First-principles data

We ran GFN1-xTB (tight binding) on BN [P$\bar{6}$m2] (at 1 GPa) and found that its lowest optical phonon at the zone centre (negative if imaginary) is 18.22 cm⁻¹.